| Formula | Symmetry | Method | Result |
|---|---|---|---|
| C16H17N3O4 | P-1 | r2SCAN+rVV10 | nearest-neighbour C–C distance 1.38 Å |
| C6H10O3N2·H2O | P1 | r2SCAN+rVV10 | average QTAIM atomic volume of C 6.7 Å3; average QTAIM atomic volume of H 4.4 Å3; average QTAIM atomic volume of O 16.8 Å3; average QTAIM atomic volume of N 13.1 Å3 |
| BaNiSi | Pnma | DFT (r2SCAN) | average QTAIM atomic volume of Ba 28.6 Å3; average QTAIM atomic volume of Ni 18.4 Å3; average QTAIM atomic volume of Si 26.9 Å3 |
| RbGeBr2F | P21/m | r2SCAN+rVV10 | effective electron mass in the b direction 0.35 m0; electron effective mass m_e* at 6° from the (001) normal 1.1 m0; electron effective mass at 6° from the a axis 1.7 m0 |